Simulation summary

When a (100) slab of MgPdTe (F-43m) is calculated with DFT (r2SCAN) (remark: on (100), next to Pd), the r2SCAN H2(g) dissociative chemisorption barrier is 0.16 eV, the E_a(H2* dissociation, r2SCAN) is 0.30 eV, the energy of the H2 dissociation transition state with the r2SCAN functional is 0.16 eV and the dissociative chemisorption energy of H2 with fragments on neighbouring sites at the r²SCAN level is 0.13 eV.
When the (110) surface of Mg2NiCuZn2 (C2/m) is calculated with DFT (r2SCAN) (remark: on (110), next to Mg and Zn), the r2SCAN H2(g) dissociative chemisorption barrier is 0.37 eV, the energy of the H2 dissociation transition state with the r2SCAN functional is 0.37 eV and the dissociative chemisorption energy of H2 with fragments on neighbouring sites at the r²SCAN level is -0.58 eV.